First-principles data

[PBEsol] Cd2Zn4S2TeSe3 [Cm], -1% uniaxial strain along [001]: conduction-band effective mass = 0.09 mₑ
[r2SCAN+rVV10] monoclinic ZnCdHg₄Se₂Te₄ [C2]: conduction-band effective mass = 0.38 mₑ
[TASK] tetragonal Ba₃GeS₄ [P4/mmm]: conduction-band effective mass = 0.29 mₑ
[r2SCAN] Sr2ScBiSn2O9 [Cmmm]: conduction-band effective mass = 0.57 mₑ
[r2SCAN+rVV10+SOC] tetragonal CO₂ [P4₂/mnm]: conduction-band effective mass = 0.70 mₑ
[r2SCAN+D3(BJ)] Lu2S3 [R-3m], +2% biaxial strain in the (0001) plane: conduction-band effective mass = 0.61 mₑ
[vdW-DF3-opt2] Si8H19AlCl2N2 [P21] (remark: doubtful): conduction-band effective mass = 2.79 mₑ
[r2SCAN+rVV10] monoclinic C₂₁H₁₂OSe₂ [P2/c]: conduction-band effective mass = 2.64 mₑ
[r2SCAN] tetragonal Li₂CdSiSe₄ [I-42m]: conduction-band effective mass = 0.21 mₑ
[rVV10] triclinic C₈H₁₆N₂O₈S₂ [P-1], ε_[001] = -0.5%, uniaxial (remark: doubtful): conduction-band effective mass = 3.60 mₑ
[r2SCAN+rVV10] tetragonal MgGeO₃ [P4mm]: conduction-band effective mass = 0.26 mₑ
[r2SCAN+rVV10] tetragonal Pb₄SnSe₂Te₃ [I4mm] (remark: doubtful: the gap is so narrow that the bands may be inverted): conduction-band effective mass = 1.00 mₑ